Simulation summary

r²SCAN run on Sr2Si5N8 [#9] finished: magnetic moment = 0.0 μB/atom
r²SCAN run on FeB4 [Pnnm] finished: density = 4.63 g/cm³, energy above competing phases = 14 meV/atom, cohesive energy = 5.98 eV/atom, states at Fermi level = 0.29 per eV per atom